Hf(0001)/RbHoO₂(101̄4)
functional: r2SCAN+rVV10
minimum atom–atom distance between film and substrate: 2.07 Å
interface dipole: 4.36 eV

F-43m CdS(110) on F-43m ZnTe(110)
functional: r2SCAN+rVV10 with dielectric-dependent hybrid r2SCAN band edges
VBM of CdS relative to ZnTe: -1.44 eV

S_As or S_P at the In₀.₅Ga₀.₅P/GaAs(001) interface, sheet concentration of 1.56×10¹⁴ atoms/cm²
functional: r²SCAN
E_rel (As site, GaAs interior, main interface site = 0): 0.22 eV
energy at the As site in the seventh atomic layer of GaAs relative to the main interface site: 0.22 eV
site energy for As-site substitution in the third atomic plane of GaAs (referenced to the main interfacial site): 0.21 eV
energy with respect to the main interfacial site when replacing arsenic in the first atomic layer of GaAs: 0.10 eV
energy for P-site substitution in the second In₀.₅Ga₀.₅P atomic layer with respect to the main interfacial site: 0.00 eV
E_rel (P site, In₀.₅Ga₀.₅P interior, main interface site = 0): -0.02 eV

I41/amd Sn(110) on Fm-3m CrN(100)
functional: r2SCAN+rVV10 with HSE06 band edges
remark: this method failed a lab check: a barrier's change between two metals on one substrate
Schottky barrier Φ_n: 0.71 eV
Schottky barrier Φ_p: 0.90 eV